PET-MAD-S 1.6 (machine-learned potential) predicts that Ba₂RhPdGa [#129] has an enthalpy of formation of -0.6 eV/atom. DFT-PBEsol predicts that the (100) facet of CaAl₄ [#139] (8.6 Å slab) (remark: doubtful) has an electronic density of states near the Fermi level (within about 0.2 eV) of 0.377 states/eV per atom. r²SCAN+rVV10 gives the B_C defect in Fe₂CoGaC [#10] (1 out of 6) (remark: doubtful: it includes the strain energy of another functional's geometry) an energy of substitution of 0.0 eV. DFT-PBEsol predicts that Ba2HgO3 [C2/c] has a calculated energy band gap of 1.3 eV.